{"formula": "GeO₄Ti", "sg": "#65", "case": "+2% biaxial strain parallel to (100), zero out-of-plane strain", "xc": "rigid-ion Morse (force field)", "strain energy [meV per atom]": 14.49, "average in-plane stress (σxx + σyy)/2 (tensile > 0) [GPa]": 11.12}
{"formula": "BInP₂", "sg": "#156", "case": "[0001] axis strained by +3%, remaining dimensions unchanged", "xc": "MACE-MPA-0 (machine-learned potential)", "strain energy [meV per atom]": 8.481, "uniaxial tensile stress (negative in compression) [GPa]": 4.669}